DFT results

According to PBEsol ΔSCF on r2SCAN+rVV10 geometries, a C atom (in CH3; bonded to 3 H, and to Si of the surface) of reacted GaMe3 (split into C2H6Ga (on Si) and CH3 (on Si)) on clean Si(100)-p(2×2) with buckled dimers (coverage 0.85 per nm²) (remark: its lab check passed, but had no case like this; other products may be lower) has a core-level C 1s binding energy (from the vacuum level of the adsorbate-free surface, calibrated to one measured line) of 288.87 eV. At the PBEsol ΔSCF on r2SCAN+rVV10 geometries level, a C atom (bonded to 3 H and N; one of 6 alike) of intact adsorbed Ga(NMe2)3 on α-cristobalite SiO2(101) with 4.9 Q³ silanols/nm² (coverage 0.61 per nm²) (remark: its lab check passed, but had no case like this; at best metastable, as a reacted form is lower) shows a core-level C 1s binding energy (from the vacuum level of the adsorbate-free surface, calibrated to one measured line) of 291.24 eV. According to r2SCAN ΔSCF on r2SCAN+rVV10 geometries, a C atom (bonded to H and 2 C, and to Mo of the surface; C-C 1.43 to 1.45 Å, C-surface Mo 2.53 Å; one of 3 alike) of intact adsorbed benzaldehyde on bare Mo(110) surface (coverage 0.89 per nm²) (remark: its lab check passed, but had no case like this) has a core-level C 1s binding energy (from the Fermi level, calibrated to one measured line) of 284.63 eV. According to PBEsol ΔSCF on r2SCAN+rVV10 geometries, a C atom (in CHO2, which has no bond to the surface; bonded to H and 2 O) of reacted HCOOH (split into CHO2 (with no bond to the surface) and H (on N)) on NH2/NH3-terminated AlN(0001) (3:1, one adsorbate on each top Al atom) (coverage 1.00 per nm²) (remark: its lab check passed, but had no case like this; the slab has an unscreened polarization field; the slab's own field lowers the top's lines by roughly 0.55 eV against the substrate's; other products may be lower) has a core-level C 1s binding energy (from the vacuum level of the adsorbate-free surface, calibrated to one measured line) of 291.54 eV. At the PBEsol ΔSCF on r2SCAN+rVV10 geometries level, a C atom (bonded to 3 F and C; C-F 1.33 to 1.35 Å, C-C 1.54 Å) of intact adsorbed hexafluoroacetylacetone (enol) on amorphous HfO2 with 6.7 OH groups/nm² (coverage 0.84 per nm²) (remark: its lab check passed, but had no case like this; one small patch, and a learned potential made the glass; at best metastable, as a reacted form is lower; a bond of the surface opens) shows a core-level C 1s binding energy (from the vacuum level of the adsorbate-free surface, calibrated to one measured line) of 296.88 eV. According to PBEsol ΔSCF on r2SCAN+rVV10 geometries, a C atom (bonded to 3 H and C; one of 4 alike) of intact adsorbed SiH3(NiPr2) on Al2O3(0001) (α phase, clean surface) (coverage 0.73 per nm²) (remark: its lab check passed, but had no case like this; at best metastable, as a reacted form is lower) has a core-level C 1s binding energy (from the vacuum level of the adsorbate-free surface, calibrated to one measured line) of 289.80 eV. At the r2SCAN ΔSCF on r2SCAN+rVV10 geometries level, a C atom (in C4H12NSi; bonded to 3 H and C; one of 3 alike) of the adsorbed product of the step N-H* + SiH2(NHtBu)2 → N-SiH2(NHtBu)* + tBuNH2 on (0001) face of beta-Si3N4 bearing 6.0 NH2 and 6.0 NH species per square nanometre (coverage 0.67 per nm²) (remark: its lab check passed, but had no case like this; the product may have lower forms) shows a core-level C 1s binding energy (from the vacuum level of the adsorbate-free surface, calibrated to one measured line) of 289.31 eV. At the PBEsol ΔSCF on r2SCAN+rVV10 geometries level, a C atom (in a molecule with no bond to the surface; bonded to 3 H and Si; one of 6 alike) of intact adsorbed SiMe3(NHSiMe3) on amorphous InGaZnO4 with 6.9 OH per nm² (coverage 0.86 per nm²) (remark: its lab check passed, but had no case like this; one small patch, and a learned potential made the glass; the surface is metastable, as it has a lower form) shows a core-level C 1s binding energy (from the vacuum level of the adsorbate-free surface, calibrated to one measured line) of 289.25 eV. At the r2SCAN ΔSCF on r2SCAN+rVV10 geometries level, a C atom (in C10H9Ru; bonded to H, 2 C and Ru; one of 7 alike) of the adsorbed product of the step RuCp2 → C10H9Ru* + H* (RuCp2 dissociates at a C-H bond of a ring) on bare Ru(0001) surface (coverage 0.99 per nm²) (remark: its lab check passed, but had no case like this; the product may have lower forms; the hole is probably overscreened in this small cell; a charge-transfer final state, so the main line may lie higher) shows a core-level C 1s binding energy (from the Fermi level, calibrated to one measured line) of 284.88 eV. According to PBEsol ΔSCF on r2SCAN+rVV10 geometries, a C atom (in C4F4; bonded to F and C, and to Ni and Al of the surface) of reacted hexafluorobutadiene (split into 2 × F (on Al) and C4F4 (on Al and Ni)) on bare, unpassivated (110) NiAl (coverage 1.08 per nm²) (remark: its lab check passed, but had no case like this; other products may be lower) has a core-level C 1s binding energy (from the Fermi level, calibrated to one measured line) of 285.66 eV. At the RPBE ΔSCF on r2SCAN+rVV10 geometries level, a C atom (bonded to 3 H and Al, and to Rh of the surface; one of 2 alike) of intact adsorbed AlHMe2 on bare Rh(111) surface (coverage 1.01 per nm²) (remark: its lab check passed, but had no case like this; at best metastable, as a reacted form is lower) shows a core-level C 1s binding energy (from the Fermi level, calibrated to one measured line) of 283.68 eV. At the PBEsol ΔSCF on r2SCAN+rVV10 geometries level, a C atom (in C12H13Ru; bonded to H, 2 C and Ru, and to Ru of the surface) of reacted (benzene)(1,3-cyclohexadiene)ruthenium (split into C12H13Ru (on Al and Ru) and H (on Ru)) on bare, unpassivated (110) RuAl (coverage 1.00 per nm²) (remark: its lab check passed, but had no case like this; other products may be lower) shows a core-level C 1s binding energy (from the Fermi level, calibrated to one measured line) of 284.80 eV. At the RPBE ΔSCF on r2SCAN+rVV10 geometries level, a C atom (in C2H5Zn; bonded to 3 H and C) of reacted ZnEt2 (split into C2H5Zn (on Ir) and C2H5 (on Ir)) on Ir(111)-(2×2) with 0.25 ML of O in fcc sites (coverage 0.98 per nm²) (remark: its lab check passed, but had no case like this; other products may be lower) shows a core-level C 1s binding energy (from the Fermi level, calibrated to one measured line) of 283.75 eV.